DFT results

formula, space group, system, functional, remark, result
F4 Fe1 Mg1, #65, -2.25% [001] uniaxial strain, PBEsol, without LO-TO splitting, highest phonon wavenumber at q = 0 (without LO–TO splitting) 513 cm-1
Ga2AlAs2Sb, P3m1, -, PBEsol, -, heat of formation -0.25 eV atom⁻¹